Calculated properties

## cubic MgO2 (magnesium oxide) (space group Pa-3, #205), temperature: 300
DFT (PBEsol) results
lattice thermal conductivity along the most conductive direction at 300 K from the Boltzmann transport equation with PBEsol: 35.27 W m⁻¹ K⁻¹
κl,avg (300 K, isotopically pure, BTE, PBEsol): 37.23 W m⁻¹ K⁻¹
proportion of heat-carrying phonon scattering caused by 4-phonon interactions at 300 K (Peierls-Boltzmann equation, DFT-PBEsol): 7.6 %
thermal-conductivity-weighted median phonon mean free path Λ50 at 300 K (Boltzmann transport, PBEsol): 34.8 nm
κL along a at 300 K (PBEsol, phonon BTE): 35.27 W m⁻¹ K⁻¹
κph,b (300 K, PBEsol BTE): 35.27 W m⁻¹ K⁻¹

## tetragonal AgZn2InTe4 (silver zinc indium telluride) (space group I-42m, #121), temperature: 300
DFT (PBEsol) results
lattice thermal conductivity along the most conductive direction at 300 K from the Boltzmann transport equation with PBEsol: 4.41 W m⁻¹ K⁻¹
κl,avg (300 K, isotopically pure, BTE, PBEsol): 4.37 W m⁻¹ K⁻¹
proportion of heat-carrying phonon scattering caused by 4-phonon interactions at 300 K (Peierls-Boltzmann equation, DFT-PBEsol): 23.0 %
thermal-conductivity-weighted median phonon mean free path Λ50 at 300 K (Boltzmann transport, PBEsol): 129.6 nm
κL along a at 300 K (PBEsol, phonon BTE): 4.41 W m⁻¹ K⁻¹
κph,b (300 K, PBEsol BTE): 4.41 W m⁻¹ K⁻¹